crystal; space group; system; theory; remark; valence band maximum below the vacuum level [eV]
Hg2Zn2S3Se; No. 8; (010) surface, 10.0 Å thick film; DFT (r2SCAN); -; 5.98
Hg3STe2; No. 44; (100) surface, 8.9 Å thick film; r2SCAN+D4; -; 5.32
SrSn2Te3; No. 12; (010) surface, 13.7 Å thick film; DFT (r2SCAN); -; 5.06
Ga2NP; No. 8; (010) surface, 5.3 Å thick film; DFT (LDA); -; 5.59
SrAgBiSe3; No. 11; (010) surface, 4.2 Å thick film; DFT (LDA); -; 5.35
Sb2SSe2; R3m; sheet, 3 layers; HSE06+D3; doubtful; 6.08
Y2CF2; -; (11-20) film, about 7 Å thick (on the ordered crystal's own axes), with Lu for the outermost Y; optB88-vdW; -; 3.56
tetragonal Na3SbS4; No. 114; (100) surface, 10.6 Å thick film; TM; -; 6.23
YSeO3F; No. 11; (010) surface, 10.5 Å thick film; DFT (r2SCAN); -; 6.89
RbAgH2Br4; I222; (010) surface, 12.1 Å film; HISS; -; 7.22
ordered Ga0.8Al0.2Sb; No. 82; (100) surface, 19.4 Å thick film; DFT-PBEsol; -; 4.75
GaAlS3; -; neutral S vacancy (next to 3 Al and 1 Ga) in a sheet, 20-atom cell; DFT-PBEsol; doubtful; 6.18